Simulation summary

rev-vdW-DF2 predicts that the reaction CH3CH2C(O)CCHCCHCH* → CH3CH2C(O)CCHC* + C2H2* on Mo(110) (remark: the barrier may be too low, as DFT didn't follow the whole path) has a breaking C–C bond length in the transition state of 2.04 Å, a ν_imag of the transition state (magnitude, slab frozen) of 219 cm-1, a net adsorbate charge at the transition state from Bader analysis of -2.96 e and a ΔZPE‡ (forward) of -0.06 eV.

ωB97M-V/SMD//B3LYP-D4 predicts that the aqueous oxidation of the Ge-Ge bond of GeH(SiH3)2-GeH3 (a cluster model of SiGe) by peracetic acid (3 further explicit waters, etchant at 1 mol/L, one-step oxidation) (remark: this method missed its lab check; B3LYP-D4 and ωB97M-V disagree, so the saddle may be misplaced; probably too high, as this functional overestimates saddles with a long O-O bond; ωB97M-V's barriers for Ge and SiGe are far above those from measured etch rates) has a gas-phase electronic component of the free-energy barrier at 25 °C of 118.2 kJ mol⁻¹, a continuum solvation correction ΔΔG_solv to the free-energy barrier at 25 °C of -13.7 kJ mol⁻¹, a ΔZPVE term in ΔG‡ (25 °C) of -0.7 kJ mol⁻¹, a thermal enthalpy contribution to ΔG‡ at 25 °C of 3.2 kJ mol⁻¹ and a ΔG‡ − ΔH‡ at 25 °C (entropic term, −TΔS‡) of 48.7 kJ mol⁻¹.